With PBEsol, we obtain for the (100) surface of ZrCoGe (space group P4/nmm) (13.3 Å film) a WF of 3.90 eV. Calculations on bismuth substituting for lead in PtPb₂ (space group I4/mcm, no. 140) (1 in 16) with WC (remark: doubtful: it includes the strain energy of another functional's geometry) yield a substitution energy of -0.07 eV. With r2SCAN, we obtain for the (11-20) surface of ZrFeSb (space group P63mc) (10.8 Å film) a density of electronic states g(E) within roughly 0.2 eV on either side of the Fermi level of 0.525 states/eV per atom, a near-E_F spin polarization of -2.81 % and a maximum local spin moment of 2.830 μ_B. Calculations on a (001)-oriented surface of Au₂CuSn₄ (space group C2/m, no. 12) (11.7 Å film) with rev-vdW-DF2 (remark: doubtful: it includes the strain energy of another functional's geometry) yield a surface energy of 0.62 J/m2. Calculations on tellurium substituting for bromine (1-fold site) in MgInBr₃ (space group Pnma, no. 62) (8.33% Te) with r2SCAN (remark: doubtful: the moment doesn't fit the electron count, so bands are partly filled on this k-mesh) yield a total spin moment per cell of 0.600 μ_B and a maximum local spin moment of 0.221 μ_B. With PET-OMat-S (machine-learned potential), we obtain for the (010) surface of Ba2ZnSn (space group P21/m) (14.4 Å film) a surface energy of 0.44 J/m2. With r2SCAN, we obtain for a neutral Hf vacancy (site 2 of 4) in Hf4TaC3N2 (space group Cm) (30-atom cell, from the pure elements) an energy of formation of 5.20 eV. Calculations on a (110)-oriented surface of FeRhPd (space group P4/nmm, no. 129) (7.6 Å film) with PBEsol yield a magnetization M of 1.24 μB per atom.